MgO (Fm-3m) by DFT (r2SCAN) => formation energy -3.0 eV per atom; vs experimental value: formation enthalpy -601.7 kJ/mol (periclase, 298 K, coarse crystals)
Cu31Y (No. 221), non-spin-polarized by DFT (r2SCAN) => formation energy 0.0 eV per atom
Si31P (No. 217) by DFT (r2SCAN) => formation energy 0.0 eV per atom
SnTi3B (No. 221) by r²SCAN+rVV10 => formation energy -0.5 eV per atom
GaIr2Y2 (No. 71) by DFT (r2SCAN) => formation energy -0.9 eV per atom
Mg2YGe2 (No. 123) by DFT (r2SCAN) => formation energy -0.5 eV per atom
ordered Na0.875Li0.125LuS2 (No. 166) by hybrid DFT (HSE06) => formation energy -2.0 eV per atom
high-temperature monoclinic BiPO4 by DFT (r2SCAN) => formation energy -2.1 eV per atom; vs experimental value: BiPO4 (monoclinic, P21/c): formation enthalpy -1173 kJ/mol, or -2.026 eV/atom